Calculated properties

Formula	Method	Remark	Thermodynamic energy threshold E_thr at 0 K [eV]
gas-phase ion-pair formation e⁻ + HfMe(NMe2)2 → HfMe(NMe2)⁺ + NMe2⁻ + e⁻	B2GP-PLYP-D3(BJ)//ωB97X-D3(BJ)	not checked against measurements	9.50
electron-impact fragmentation of MoClBr₄ gas into the cation MoBr₄⁺ and the atomic anion Cl⁻	B2GP-PLYP-D3(BJ)//ωB97X-D3(BJ)	not checked against measurements	6.64
the gas-phase ion-pair formation e⁻ + Mo(CO)(PF3) → Mo(CO)⁺ + PF3⁻ + e⁻	CCSD(T)//ωB97X-D3(BJ)	not checked against measurements; some of this molecule's thresholds have a large triples correction; a ground state's spin is unsure	8.32
dissociative electron attachment to gas-phase Cu(OH)₂ forming OH⁻ and Cu(OH)	r2SCAN-D4//ωB97X-D3(BJ)	not checked against measurements; the double hybrid and the other functionals disagree	1.83